Calculated properties

We ran r2SCAN on Sc₅Si₃ (P6₃/mcm) (species: O2) and found that its energy released on O₂ uptake is 12.02 eV per molecule and its O₂ uptake by weight in the first reaction step is 15.5 %.